DFT results

compound; space group; system; theory; remark; result
AlGaN2; Cm; neutral V_Ga (site 1 of 3), periodic cell with 24 atoms; PBEsol; doubtful: the moment doesn't fit the electron count, so bands are partly filled on this k-mesh; "net μ_spin per cell 1.341 Bohr magnetons; largest on-site spin moment 0.439 Bohr magnetons"
InGa2P3; I-4m2; neutral In vacancy, 30-atom cell; r2SCAN+D3(BJ); -; "net μ_spin per cell 1.074 Bohr magnetons; largest on-site spin moment 0.117 Bohr magnetons"
zinc blende ZnS; F-43m; neutral H interstitial, 32-atom cell; PBE; -; "net μ_spin per cell 1 Bohr magnetons; largest on-site spin moment 0.352 Bohr magnetons"
AlO3Y; R32; N_O (next to 2 Al and 2 Y), N doping level: 16.7%; PBEsol; -; "net μ_spin per cell 1 Bohr magnetons; largest on-site spin moment 0.532 Bohr magnetons"
Cs2MnTe2; C2/c; neutral H_i, periodic cell with 30 atoms; r2SCAN; -; "net μ_spin per cell 1 Bohr magnetons; largest on-site spin moment 4.348 Bohr magnetons"
open-framework Si (Si24); -; neutral V_Si (site 2 of 3), periodic cell with 36 atoms; HSE06; doubtful; net μ_spin per cell 2 Bohr magnetons
O2Zr; P4_2/nmc; Ta_Zr, Ta doping level: 12.5%; LAK; -; "net μ_spin per cell 1 Bohr magnetons; largest on-site spin moment 0.700 Bohr magnetons"
GeSi3; P3m1; As_Si (site 5 of 9), 1 of 27 replaced; HSE06; doubtful; net μ_spin per cell 1 Bohr magnetons
MgCdTe2; P3m1; Bi substituting for Mg, 1 in 9; LDA; doubtful; "net μ_spin per cell 0.499 Bohr magnetons; largest on-site spin moment 0.206 Bohr magnetons"
S3SeW2; P3m1; As_Se, 1 of 4 replaced; r2SCAN; doubtful: the moment doesn't fit the electron count, so bands are partly filled on this k-mesh; "net μ_spin per cell 0.688 Bohr magnetons; largest on-site spin moment 0.114 Bohr magnetons"
Ga3AlN4; P-43m; neutral Al vacancy, 32-atom cell; AM05; -; "net μ_spin per cell 3 Bohr magnetons; largest on-site spin moment 0.538 Bohr magnetons"
F6VZr; I4/mmm; neutral F_i, periodic cell with 32 atoms; r2SCAN; doubtful; "net μ_spin per cell 0.444 Bohr magnetons; largest on-site spin moment 2.146 Bohr magnetons"